Computed values

Q: What does r²SCAN give for a (001)-oriented surface of galena (PbS) (9.0 Å film)?
A: The surface energy σ is 0.3 J/m2.

Task: estimate the MACE-MPA-0 (machine-learned potential) result for rhombohedral ordered In<sub>0.8</sub>Ga<sub>0.2</sub>As<sub>0.4</sub>Sb<sub>0.6</sub> in R3m, no. 160.
Answer: V/N 32 Å3/atom

Task: estimate the GGA-PBE result for TaWS4 in Cm.
Answer: N(E) within ~0.4 eV of E<sub>F</sub> 0.317 states/eV per atom

Task: estimate the r²SCAN result for orthorhombic MgInAlO<sub>4</sub> in Imma, no. 74.
Answer: lattice parameter along the a axis 5.918 angstrom, unit cell dimension b 6.127 angstrom and lattice parameter c 8.595 angstrom

Task: estimate the HSE result for monoclinic AsSbS<sub>3</sub> in C2/m, no. 12.
Answer: theoretical widest DOS gap near the Fermi level E<sub>F</sub> 1.452 eV and theoretical ε(lowest unoccupied) − ε(highest occupied) 1.452 eV
Measurements on AsSbS3 (amorphous) find an optical gap of 1.93 eV (film, 298 K, indirect allowed Tauc fit, as-prepared, optical transmission).

Q: What does optB86b-vdW give for a (100)-oriented surface of orthorhombic ordered Mo<sub>0.5</sub>W<sub>0.5</sub>Si<sub>2</sub> in Cmmm, no. 65 (9.0 Å film)?
A: The N(E) within ~0.2 eV of E<sub>F</sub> is 0.461 states/eV per atom.

Task: estimate the GGA-PBEsol result for a (010)-oriented surface of monoclinic ordered Hf<sub>0.5</sub>Zr<sub>0.5</sub>S<sub>2</sub> in P2<sub>1</sub>/c, no. 14 (12.5 Å film).
Answer: avg. NN distance r<sub>NN</sub> 2.459 angstrom, film thickness (nucleus to nucleus) 11.85 angstrom and shortest interatomic distance d<sub>min</sub> 2.424 angstrom

Q: What does PBE+D3(BJ) give for Te substituting for S in Ga2SeS in R3m (1 in 7)?
A: The lattice parameter along the a axis is 3.727 angstrom, the lattice parameter c is 23.79 angstrom, the average distance from the impurity site to the 3 nearest atoms is 2.648 angstrom and the atomic volume change ΔΩ/Ω<sub>0</sub> is 2.952 %.